Computed values

Q: What does HSE06 on r2SCAN geometries give for an O atom (bonded to 1 In and 2 Ga; 2.46 Å from the defect) at an O vacancy holding two H (charge +2; as one H on metal and a hydroxyl; the missing O was bonded to 1 In and 3 Ga; nearest metals Ga at 1.9 Å, Ga at 2.2 Å, Ga at 2.3 Å, In at 2.5 Å and Ga at 3.6 Å) in amorphous indium gallium oxide with an atomic In:Ga ratio of 1:5 (remark: such values missed their lab check; a learned potential made the glass)?
A: The ¹⁷O NMR quadrupolar coupling parameter C_Q is 5.31 MHz.

Task: estimate the ωB97M-V/SMD//B3LYP-D4 result for the intermediate in the aqueous oxidation of the Si-Si bond of SiH(OH)-Si on an edge of a ten-atom cage cut from silicon and capped with H, as on a (100) face (a cluster model of silicon) by HO2⁻ (3 further explicit waters, etchant at 1 mol/L, multistep oxidation; at this point: adduct).
Answer: Wiberg bond index (WBI) for the Si-Si bond to the departing group 0.88, net atomic charge of the silicon centre from intrinsic atomic orbitals 0.79 e and charge of the departing Si atom in the intrinsic atomic orbital basis -0.03 e

Task: estimate the LAK on r2SCAN geometries result for an In atom (bonded to 5 O; 2.46 Å from the defect) at an O vacancy holding one H (charge -1; as H on metal; the missing O was bonded to 3 In and 1 Zn; nearest metals In at 1.7 Å, In at 2.3 Å, In at 2.5 Å, In at 2.5 Å and Zn at 3.5 Å) in amorphous indium zinc oxide with an atomic In:Zn ratio of 1:1 (remark: such values missed their lab check, which had only other elements; a learned potential made the glass; it may ionize in a larger cell; metals trap two of the electrons, and in HSE06 such forms are almost never as stable as charge +1; the sign means little, as η is near 1).
Answer: ¹¹⁵In nuclear quadrupole coupling constant (C_Q) 157 MHz

Q: What does rev-vdW-DF2 give for the dissociation of adsorbed CH3CH2C into adsorbed CH3CHC and H on Ru(0001)?
A: The length of the breaking C-H bond in the transition state is 1.60 Å, the abs(ν_imag) at the TS, rigid slab is 809 cm-1, the transition-state net Bader charge of the adsorbate is -0.48 e and the ΔZPE‡ (forward) is -0.15 eV.

Task: estimate the r2SCAN + a Boltzmann size-effect model result for bcc Ta ((110) top surface, current along [1-11], single crystal with fully diffuse surfaces).
Answer: thin-film resistivity at 295 K and 5 nm thickness 17.8 μΩ·cm, thin-film resistivity at 295 K and 10 nm thickness 15.8 μΩ·cm and thin-film resistivity at 295 K and 20 nm thickness 14.8 μΩ·cm

Q: What does r2SCAN+rVV10 give for isolated K atom on defective free-standing ML 1T-HfS2 (one V_S, upper S sublayer) (where it lands from above)?
A: The QTAIM charge of K is 0.88 e, the Hirshfeld moment on K is 0.07 Bohr magnetons, the total spin magnetic moment is 1 Bohr magnetons, the nearest-neighbour K–S distance is 3.25 Å and the nearest-neighbour K–Hf distance is 3.96 Å.

Task: estimate the optB88-vdW//rev-vdW-DF2 result for the reaction 3 IrF6(g) + 11/2 SiH2Cl2(g) → Ir3Si(s) + 9/2 SiF4(g) + 11 HCl(g) (remark: this method missed its lab check, putting depositions too far uphill).
Answer: electronic energy of reaction -33.29 eV, Δ_rG at 200 °C, p_i = 1 bar for every gas -37.37 eV, Δ_rG at 300 °C, p_i = 1 bar for every gas -38.18 eV and Δ_rG at 400 °C, p_i = 1 bar for every gas -39.00 eV

Task: estimate the r2SCAN on r2SCAN+rVV10 geometries result for a substrate-free HfO2 film with a thickness of 8 cation layers, cut parallel to the (011) plane of the polar Pca21 crystal (polar axis c, 1×2 cell, with 1 × (OH⁻ added on the positive face and H⁺ added on the negative face) per 74 Å² cell) (remark: not checked against measurements; includes the effect of the field from its faces' net charge; rough, as the bare film leaves this phase).
Answer: H2O adsorption energy per pair of charges placed on the faces, relative to the clean slab (negative if exothermic) 0.343 eV

Task: estimate the r²SCAN result for Be on Ga's site next to interstitial H in wurtzite GaN in P63mc (charge 0, C3v symmetry, local vibrational mode: the 5th highest of 5, 2-fold degenerate, in a phonon gap).
Answer: fractional contribution of the defect's beryllium atom to the kinetic energy of the mode 0.25, kinetic energy distribution (KED) fraction for the more strongly contributing of 2 N atoms located 1.70 Å from the defect Be 0.15, normalized kinetic energy distribution (KED) weight in the mode for a neighboring N atom 1.71 Å away from the defect's Be 0.15, kinetic energy distribution (KED) fraction for the more weakly contributing of 2 N atoms located 1.70 Å from the defect Be 0.15 and fractional contribution of the defect's hydrogen atom to the kinetic energy of the mode 0.05

Task: estimate the HSE06 (relaxed in HSE06) + transition-state theory with r2SCAN prefactors result for O-site vacancy in a low-density amorphous InGaZnO4 model (5.53 g/cm³) (168-atom sample no. 4) (remark: a learned potential made the glass; not checked against measurements; corrected for the glass's own relaxation).
Answer: lg(D / cm² s⁻¹) at 100 °C, Fermi level at E_C, with trapping at charge 0 -24.5, lg(D / cm² s⁻¹) at 200 °C, Fermi level at E_C, with trapping at charge 0 -19.3, lg(D / cm² s⁻¹) at 300 °C, Fermi level at E_C, with trapping at charge 0 -15.9 and lg(D / cm² s⁻¹) at 400 °C, Fermi level at E_C, with trapping at charge 0 -13.5

Task: estimate the CCSD(T)//ωB97X-D3(BJ) result for the gas-phase dissociation Si(NEt2) → Si + NEt2 (remark: not checked against measurements).
Answer: bond dissociation energy D_0 3.90 eV

Task: estimate the ωB97M-V/SMD//B3LYP-D4 result for Si(NH2)(OH)2-OSiH3(aq) (before any attack on the bond shown by the dash).
Answer: Si-O Wiberg bond order (bond to the leaving group) 0.70, net atomic charge of the silicon centre from intrinsic atomic orbitals 1.91 e, charge of the departing O atom in the intrinsic atomic orbital basis -1.03 e, highest occupied MO energy -10.074 eV and orbital energy of the possibly diffuse LUMO 0.682 eV

Q: What does r²SCAN give for O-vacancy defect in a-In-Ga-Zn-O of metal composition In:Ga:Zn = 2:1:1 (atomic) (171-atom sample no. 1, Fermi level at the conduction band minimum, against ½O2) (remark: a learned potential made the glass; not checked against measurements)?
A: The formation energy at the most stable site in charge state 0 is 2.70 eV.

Task: estimate the ωB97M-V/SMD//B3LYP-D4 result for the F⁻ pathway for Si–O cleavage of the SiO_xN_y model cluster Si(NHSiH3)2(OH)-OSiH3 in water (3 further explicit waters, etchant at 1 mol/L, associative path) (remark: this method missed its lab check).
Answer: ΔE_elec of the reactant complex vs. separated reactants -52.0 kJ mol⁻¹, electronic energy of the first transition state (Si-F bond formation) relative to the separated reactants -31.1 kJ mol⁻¹, electronic energy of the intermediate adduct with respect to the isolated reactants -70.1 kJ mol⁻¹, ΔE(TS2, Si–O cleavage) relative to separated reactants -6.5 kJ mol⁻¹ and electronic energy of the post-reaction complex with respect to the separated reactants -28.2 kJ mol⁻¹

Q: What does PBEsol (partly with r2SCAN force constants) + T-matrix and Boltzmann transport give for a hydrogen dopant on a nitrogen site in AlN (charge +2, no free-carrier scattering, 1e20 defects/cm³, averaged over directions) (remark: the same calculation in r2SCAN missed its lab check on dopants that give free carriers; the defect's scattering is probably a little low)?
A: The lattice thermal conductivity κ_L at 300 K for a boundary mean free path of 20 nm is 26.4 W/(m K), the lattice thermal conductivity κ_L at 300 K for a boundary mean free path of 100 nm is 52.3 W/(m K) and the lattice thermal conductivity κ_L at 300 K for a boundary mean free path of 1000 nm is 89.7 W/(m K).

Task: estimate the B2GP-PLYP-D3(BJ)//ωB97X-D3(BJ) result for the reaction C2H5Cl(g) + e⁻ → C2H5⁻(g) + Cl(g) (parent molecule: chloroethane) (remark: not checked against measurements).
Answer: E_th (thermochemical, 0 K) 3.82 eV

Task: estimate the HSE06 ΔSCF on r2SCAN+rVV10 geometries result for a Zr atom (in C7H12NZr; bonded to H, N and 5 C, and to O of the surface) of the adsorbed product of the step O-Zr(C5H5)(NMe2)2* → O-ZrH(C5H5)(NMe2)* + MeN=CH2 (earlier: ZrCp(NMe2)3 binds at O-H and loses NMe2 as HNMe2) on hydroxylated α-cristobalite SiO2(101) (single silanols, 4.9 OH/nm²) (coverage 0.61 per nm²) (remark: its lab check passed, but had no case like this; its calibration, in a metal, may not carry over; the product may have lower forms; less sure for a transition metal in a compound).
Answer: Zr 3d5/2 core-level binding energy (CLBE, from the surface's pre-adsorption vacuum level, aligned to one measured peak) 186.50 eV

Q: What does scalar-relativistic LDA give for the S–Sr pair (neutral atoms, isolated) (lowest electronic state found, spin-unrestricted) (remark: unlike r2SCAN's)?
A: The net number of unpaired spins at a separation of 1.2 Å is 0.00 and the net number of unpaired spins at a separation of 1.4 Å is 0.00.

Task: estimate the transition-state theory on rev-vdW-DF2//r2SCAN+rVV10 result for hexafluoroacetylacetone (enol) adsorbed on amorphous Al2O3 with 7.2 OH per nm² (1.11 nm² cell, gas at 10 Pa) (remark: not checked against measurements; one patch of a glass that a learned potential made; the slab has a lower form).
Answer: log10 θ_eq of the intact molecule at 250 °C, neglecting reactions -4.1

Q: What does ωB97M-V//ωB97X-D3(BJ) give for the electron-attachment-induced cleavage of vapor-phase HO2 into neutral OH and the atomic oxygen anion (parent molecule: hydroperoxyl radical) (remark: not checked against measurements)?
A: The E_th (thermochemical, 0 K) is 1.40 eV.

Q: What does r2SCAN+rVV10 give for TaCl5 adsorbed on TiN(111), with a full layer of O in the places of the next N, and H on one O in three (coverage 1.08 per nm², intact) (remark: not checked against measurements; an idealized termination; a bond of the surface opens)?
A: The adsorbate binding energy E_b (more negative = stronger binding) is -1.10 eV.

Q: What does B2GP-PLYP-D3(BJ)//ωB97X-D3(BJ) give for the gas-phase dissociation In(OMe)3 → In(OMe)2 + OCH3 (remark: not checked against measurements)?
A: The bond dissociation energy D_0 is 2.83 eV.

Task: estimate the harmonic transition-state theory on RPBE//rev-vdW-DF2 result for the reaction Ta(CH3O)2* → Ta(CH3O)* + CH3O* on Si-terminated TaSi2(10-12).
Answer: log10 k_f(200 °C) in s⁻¹ 12.6, log10 k_f(300 °C) in s⁻¹ 12.7, log10 k_f(400 °C) in s⁻¹ 12.7 and log10(k_rev/s⁻¹) at 300 °C, per site at unit coverages 11.2

Q: What does ωB97X-D3(BJ) give for the gas-phase protolysis Mo(CH2CHCH2)Cp(CO)2 + HCOOH → Mo(HCOO)Cp(CO)2 + CH3CHCH2?
A: The Δ‡S at 298 K and 1 bar (singlet PES, referenced to separated reactants) is -161.0 J/(mol K) and the ZPE contribution to ΔH‡ relative to the separated reactants on the singlet surface is -10.0 kJ mol⁻¹.

Q: What does r2SCAN on HSE06 geometries give for an arsenic dopant on a nitrogen site in β-Si3N4 (charge +1, spin 1/2, on the N site with 3 Si at a mean 1.73 Å, about C3h symmetry, nucleus: N with 3 Si at 1.73 Å, 5.77 Å from the atom with the most spin, mean of 2 alike) (remark: this charge is never the stable one)?
A: The ¹⁴N nuclear quadrupole coupling constant is -2.20 MHz and the Voronoi spin population of the atom is 0.007 electrons.

Q: What does a collision-limit estimate on ωB97M(2)//PBE0-D3(BJ) give for the gas-phase reaction Y(dmae)3 → Y(dmae)2 + dmae (dmae: 2-dimethylaminoethoxo) (remark: not checked against measurements; the functionals disagree widely)?
A: The log10 of the upper-bound first-order rate constant (s⁻¹) in the high-pressure limit at 200 °C is -37.8, the log10 of the upper-bound first-order rate constant (s⁻¹) in the high-pressure limit at 300 °C is -27.4 and the log10 of the upper-bound first-order rate constant (s⁻¹) in the high-pressure limit at 400 °C is -20.2.

Task: estimate the r2SCAN+rVV10 result for Mg single atom on suspended monolayer h-BN with a single V_B defect (where it lands) (remark: this method missed its lab check).
Answer: atom–sheet distance, measured from the sheet's mid-plane 1.29 Å

Task: estimate the HSE result for an aluminum dopant on a zirconium site in HfZrO4 in #7 (an ordered alloy, in its lowest form at each charge) (remark: not checked against measurements).
Answer: relaxation volume in charge state -1 with the Fermi level at the valence band maximum -2.3 Å³, trace of the relaxation volume tensor for q = -1, E_F at the CBM -4.1 Å³, rate of change of the formation energy with equibiaxial tensile strain in (001), charge -1, Fermi level at the top of the valence band 43 meV/% and formation energy strain slope, uniaxial tension ∥ [100], q = -1, E_F − E_VBM = 0 -3 meV/%

Task: estimate the PW6B95-D3(BJ)//ωB97X-D3(BJ) result for the pre-reactive complex of the abstraction IrCl3 + CH3 → IrCl2 + CH3Cl in the gas phase (quartet) (remark: not checked against measurements; strong spin-orbit coupling is left out).
Answer: relative enthalpy ΔH at 298 K (isolated reactants taken as zero) -176.6 kJ mol⁻¹

Q: What does RPBE give for Cl substituting for Ir at the Σ5 (310)[001] symmetric tilt grain boundary in CsCl-type IrAl (one solute atom per 0.85 nm²) (remark: not checked against measurements)?
A: The free-surface minus interface segregation energy per solute atom (Rice-Wang, negative = embrittling), with the solute at its as-cleaved surface site is -3.75 eV.

Task: estimate the a collision-limit estimate on r2SCAN-D4//PBE0-D3(BJ) result for the gas-phase reaction Se(NH2)2 → Se(NH2) + NH2 (remark: not checked against measurements).
Answer: log10 of the upper-bound first-order rate constant (s⁻¹) in the high-pressure limit at 200 °C -5.1, log10 of the upper-bound first-order rate constant (s⁻¹) in the high-pressure limit at 300 °C -1.0 and log10 of the upper-bound first-order rate constant (s⁻¹) in the high-pressure limit at 400 °C 1.9

Q: What does r2SCAN-D4/SMD//B3LYP-D4 with no outer waters and a literature proton hydration energy give for the acid dissociation C2H3O2S⁻ ⇌ C2H2O2S²⁻ + H⁺ in aqueous solution (ligand, in any protonation state: thioglycolate) (remark: the same calculation in ωB97M-V/SMD missed its lab check; the method's mean absolute error on like measurements is 3.4 log units)?
A: The pKa (25 °C) is 20.5.